Rh3Al (Pm-3m): calculated and measured properties

Lattice constant a: measured: 3.808 Å (Cu3Au type) | calculated: DFT-PBEsol 3.781 Å